Simulation summary

According to DFT (PBEsol), Y₂BiTe (Fd-3m) has a density of states within about 0.4 eV of the Fermi level of 0.415 states/eV per atom and an energy relative to the R-3m order of -0.133 meV/atom.
At the mBEEF level, Ti₄PtNiAl₆ (Imm2) (+0.5% equibiaxial strain in (001)) shows a density of states within about 0.4 eV of the Fermi level of 0.665 states/eV per atom.